DFT results

1. Fe1 Nb4 Ta1 (space group C2/m): PBEsol+DMFT maximum dynamically screened moment of a d shell in the paramagnetic state 0.399 μB, highest instantaneous on-site magnetic moment of the d electrons 1.880 μB, quasiparticle mass enhancement factor m*/m_b 1.234
2. Ir1 Nb8 (space group Fmmm), (001) facet, 13.7 Å film: PBEsol+DMFT maximum dynamically screened moment of a d shell in the paramagnetic state 0.125 μB, highest instantaneous on-site magnetic moment of the d electrons 1.769 μB, quasiparticle mass enhancement factor m*/m_b 1.111
3. Ge1 Mn2 Se4 (space group I4̄2m), (101) facet, 10.1 Å film: PBEsol+DMFT (remark: not the ground state) maximum dynamically screened moment of a d shell in the paramagnetic state 4.813 μB, highest instantaneous on-site magnetic moment of the d electrons 4.833 μB
4. In4 La1 Rh3 (space group Im3̄m): PBEsol+DMFT maximum dynamically screened moment of a d shell in the paramagnetic state 0.147 μB, highest instantaneous on-site magnetic moment of the d electrons 1.200 μB, quasiparticle mass enhancement factor m*/m_b 1.137
5. AlB2-type CrB₂: PBEsol+DMFT maximum dynamically screened moment of a d shell in the paramagnetic state 1.057 μB, highest instantaneous on-site magnetic moment of the d electrons 2.148 μB
6. B1 Cr2 Pt6 (space group Fm3̄m), (111) facet, 4.6 Å film: PBEsol+DMFT maximum dynamically screened moment of a d shell in the paramagnetic state 4.014 μB, highest instantaneous on-site magnetic moment of the d electrons 4.159 μB
7. C2 Ga2 Mn1 V3 (space group P3m1): PBEsol+DMFT maximum dynamically screened moment of a d shell in the paramagnetic state 1.603 μB, highest instantaneous on-site magnetic moment of the d electrons 2.449 μB
8. tetragonal ZnV₂O₄: PBEsol+DMFT (remark: not the ground state) maximum dynamically screened moment of a d shell in the paramagnetic state 1.896 μB, highest instantaneous on-site magnetic moment of the d electrons 2.132 μB
9. HfMn4In (space group F-43m), neutral In vacancy, 24-atom cell: PBEsol+DMFT maximum dynamically screened moment of a d shell in the paramagnetic state 1.079 μB, highest instantaneous on-site magnetic moment of the d electrons 2.296 μB
10. Al6 Ti1 (space group C2/m), (100) facet, 4.7 Å film: PBEsol+DMFT maximum dynamically screened moment of a d shell in the paramagnetic state 0.313 μB, highest instantaneous on-site magnetic moment of the d electrons 1.674 μB, quasiparticle mass enhancement factor m*/m_b 1.137
11. F4 Mg1 Pd1 (space group Cmmm), (010) facet, 6.7 Å film: PBEsol+DMFT maximum dynamically screened moment of a d shell in the paramagnetic state 1.867 μB, highest instantaneous on-site magnetic moment of the d electrons 1.902 μB
12. Ca1 Ni4 Sb2 (space group P4₂/mnm), (100) facet, 3.8 Å film: PBEsol+DMFT maximum dynamically screened moment of a d shell in the paramagnetic state 0.377 μB, highest instantaneous on-site magnetic moment of the d electrons 0.995 μB, quasiparticle mass enhancement factor m*/m_b 2.037
13. LaMnFeSi2 (space group I-4m2), (100) surface, 5.9 Å film: PBEsol+DMFT maximum dynamically screened moment of a d shell in the paramagnetic state 3.290 μB, highest instantaneous on-site magnetic moment of the d electrons 3.477 μB
14. Co2 Fe1 Ga2 Ir2 Mn1 (space group P4̄m2): PBEsol+DMFT maximum dynamically screened moment of a d shell in the paramagnetic state 3.506 μB, highest instantaneous on-site magnetic moment of the d electrons 3.684 μB
15. Ni2AgAl3 (space group P4/mmm): PBEsol+DMFT maximum dynamically screened moment of a d shell in the paramagnetic state 0.025 μB, highest instantaneous on-site magnetic moment of the d electrons 0.924 μB, quasiparticle mass enhancement factor m*/m_b 1.100
16. Mo3 S5 Se3 V1 (space group P3m1), neutral Se-site vacancy (v(Se)) (site 2 of 3), 36-atom cell: PBEsol+DMFT maximum dynamically screened moment of a d shell in the paramagnetic state 0.519 μB, highest instantaneous on-site magnetic moment of the d electrons 1.840 μB